DFT results

* InAu2SbBi2 [R3m]: BLYP electronic DOS in a window of about ±0.2 eV centered on the Fermi energy 0.475 states/eV per atom
* Zr5Pb3Te [#193], Ti_Zr (8-fold site), 1 in every 20 substituted: PBEsol electronic DOS in a window of about ±0.4 eV centered on the Fermi energy 0.525 states/eV per atom
* SrCa2YPt [#123], neutral V_Ca (site 2 of 2), 30-atom supercell, referenced to the pure elements: r2SCAN+D3(BJ)-ATM (remark: doubtful: it includes the strain energy of another functional's geometry) E_form 1.55 eV
* SmRhO3 [Pnma]: PBEsol largest atomic spin magnetic moment 4.998 μ_B